[PBEsol] Bi2 I2 S1 Te1, neutral S-on-Te antisite in a sheet, 36-atom cell (remark: doubtful): ionization potential (IP) = 6.10 eV
[r²SCAN] Au1 Na2 Rb3 Sb2 (11-20) (space group R-3m, #166), 11.5 Å film: ionization potential (IP) = 2.70 eV
[MVS] Cs5 Cu1 Sb2 (11-20) (space group R-3m, #166), 9.5 Å film: ionization potential (IP) = 2.01 eV
[PBEsol] Ca1 Pb2 Te3, (010) film, about 10 Å thick, with Sr for the outermost Ca: ionization potential (IP) = 4.35 eV